First-principles data

crystal, space group, case, functional, result, experimental value
ordered Zr₀.₇₅Ti₀.₂₅N, P3̄m1, -, isotropic Eliashberg theory in r2SCAN, T_c (isotropic Migdal–Eliashberg) 0.0 K, -
PdPtTe₂, P3̄m1, spin-orbit: if heavy, "Eliashberg theory (on r2SCAN's linear response, with PBEsol's spin-orbit correction)", "T_c (isotropic Migdal–Eliashberg) 3.2 K; superconducting transition temperature from anisotropic Eliashberg theory in r2SCAN, including any correction for spin-orbit coupling 3.3 K; λ_e-ph 0.79; logarithmic average phonon frequency ω_log in r2SCAN, including any spin-orbit correction 8.1 meV; linear specific heat coefficient γ_el (r2SCAN, incl. any SOC correction) 8.36 mJ/(mol K²); r2SCAN London penetration depth λ_L in the clean limit, including any SOC correction 54 nm", -
Chevrel phase CaMo₆S₈, -, -, isotropic Eliashberg theory in PBEsol, T_c (isotropic Migdal–Eliashberg) 10.4 K, superconducting temperature = 8 K (Chevrel phase)
Ti3Nb2CN4, P-3m1, -, isotropic Eliashberg theory in r2SCAN, T_c (isotropic Migdal–Eliashberg) 2.9 K, -
Ga₃SiTe₂, R3m, spin-orbit: if heavy, "Eliashberg theory (on r2SCAN's linear response, with PBEsol's spin-orbit correction)", "T_c (isotropic Migdal–Eliashberg) 0.8 K; superconducting transition temperature from anisotropic Eliashberg theory in r2SCAN, including any correction for spin-orbit coupling 1.3 K; λ_e-ph 0.50; logarithmic average phonon frequency ω_log in r2SCAN, including any spin-orbit correction 11.8 meV; linear specific heat coefficient γ_el (r2SCAN, incl. any SOC correction) 5.27 mJ/(mol K²); r2SCAN London penetration depth λ_L in the clean limit, including any SOC correction 93 nm", -
Zr₈Tc, C2/m, spin-orbit: if heavy, isotropic Eliashberg theory in r2SCAN, T_c (isotropic Migdal–Eliashberg) 3.6 K, -
Mo2Tc, P-3m1, -, isotropic Eliashberg theory in PBEsol, T_c (isotropic Migdal–Eliashberg) 22.7 K, -
PmPt2B2C, P4/mmm, -, isotropic Eliashberg theory in r2SCAN, T_c (isotropic Migdal–Eliashberg) 12.5 K, -
LiPdH₂, I4₁/amd, -, isotropic Eliashberg theory in PBEsol, T_c (isotropic Migdal–Eliashberg) 0.8 K, -
Zr₃Nb₃C, Fd3̄m, spin-orbit: if heavy, isotropic Eliashberg theory in r2SCAN, T_c (isotropic Migdal–Eliashberg) 16.5 K, -
V3CoBe3B2, P-62m, -, isotropic Eliashberg theory in PBEsol, T_c (isotropic Migdal–Eliashberg) 3.7 K, -
V₆CoAl, Pm3̄, spin-orbit: if heavy, isotropic Eliashberg theory in r2SCAN, T_c (isotropic Migdal–Eliashberg) 14.2 K, -